Calculated properties

## wurtzite AlN (P63mc), P at the Al position, N_defect = 1E+20 cm-3, zero defect charge
HSE06 (partly with r2SCAN force constants) + T-matrix and Boltzmann transport results
remark: the same calculation in r2SCAN missed its lab check
mean phonon relaxation rate due to defect scattering at 2 THz: 2.8 ns⁻¹
mean phonon relaxation rate due to defect scattering at 3 THz: 29 ns⁻¹
mean phonon relaxation rate due to defect scattering at 4 THz: 240 ns⁻¹
mean phonon relaxation rate due to defect scattering at 6 THz: 110 ns⁻¹
mean phonon relaxation rate due to defect scattering at 8 THz: 120 ns⁻¹
mean phonon relaxation rate due to defect scattering at 12 THz: 120 ns⁻¹

## amorphous HfO2 bearing 6.7 OH groups per square nanometer, Mg atom (bonded to 6 C, and to 2 O of the surface) of intact adsorbed MgCp2, coverage 0.84 × 10¹⁴ cm⁻²
r2SCAN ΔSCF on r2SCAN+rVV10 geometries results
remark: not checked against measurements; one small patch, and a learned potential made the glass; partly dissociated, with a bond stretched by over 18%
core-level Mg 2p3/2 binding-energy shift (relative to Mg bonded to 10 C in gaseous MgCp2): -2.02 eV
initial-state part of the Mg 2p3/2 shift (relative to Mg bonded to 10 C in gaseous MgCp2): -1.12 eV
final-state (screening) part of the Mg 2p3/2 shift (relative to Mg bonded to 10 C in gaseous MgCp2): -0.90 eV